First-principles data

Task: estimate the PBEsol ΔSCF on r²SCAN geometries result for Y on Cd's site in zinc-blende CdTe (F-43m) (charge +1, atom: Cd with 4 Te at 2.82 to 2.89 Å, 4.7 Å from the defect) (remark: such values missed their lab check, which had only other elements).
Answer: core-level Cd 3d binding-energy shift (relative to the perfect crystal) 0.28 eV